Calculated properties

Ca1 Mg3 O12 (#5)
functional: MACE-MPA-0+D3(BJ) (machine-learned potential)
heat of formation: -1.39 eV atom⁻¹

Ag2 La3 Zn1 (#123)
functional: WC
remark: doubtful: it includes the strain energy of another functional's geometry
heat of formation: -0.20 eV atom⁻¹

As2 Ba3 Ir3 Ni1 Ru2 Sb4 (#5)
functional: r2SCAN meta-GGA
heat of formation: -0.62 eV atom⁻¹

F1 O2 S1 Tl1 (#11)
functional: DFT (PBEsol)
heat of formation: -1.41 eV atom⁻¹

Al3 Cd4 Ga1 Y4 (#44)
functional: PET-OMat-S (machine-learned potential)
heat of formation: -0.41 eV atom⁻¹

Hf1 Se8 Ti2 V1 (#10)
functional: HSE06+D3(BJ)
remark: doubtful: it includes the strain energy of another functional's geometry
heat of formation: -1.21 eV atom⁻¹

Ag1 Rh2 Sr6 (#162)
functional: r2SCAN meta-GGA
heat of formation: -0.17 eV atom⁻¹

Hf5Ti2C3N4 (R3m)
functional: DFT (PBEsol)
heat of formation: -1.48 eV atom⁻¹